Calculated properties

Task: estimate the PET-MAD-S 1.6 (machine-learned potential) result for CCaFKO3 (P-6m2, no. 187) (+2% biaxial strain in the (0001) plane, other dimensions held).
Answer: E_strain 4.883 meV atom⁻¹ and ⟨σ∥⟩ (tension positive) 2.602 GPa

Q: What does PET-MAD-S 1.6 (machine-learned potential) give for CuSbSr (P6_3/mmc, no. 194) (-1% uniaxial strain along [0001])?
A: The E_strain is 0.524 meV atom⁻¹ and the σ_uniaxial (tensile > 0) is -0.614 GPa.

Task: estimate the SevenNet-l3i5 (machine-learned potential) result for AlO6Pr2Ti (R-3, no. 148) (+1% uniaxial strain along [0001]).
Answer: E_strain 0.693 meV atom⁻¹ and σ_uniaxial (tensile > 0) 1.866 GPa

Q: What does r2SCAN give for Al3AsPSb (P3m1, no. 156) (-3% biaxial strain in the (0001) plane)?
A: The E_strain is 22.58 meV atom⁻¹ and the ⟨σ∥⟩ (tension positive) is -5.212 GPa.